RPA on r²SCAN's orbitals run on an extra Na atom in amorphous HfAl2O5, charge +1, mean over cells (remark: not checked against measurements; a learned potential made the glass; a lower path may be missing; from 1 of 2 cells) finished: Em − Em(r2SCAN) for migration 10 Å from the lowest site = 0.08 eV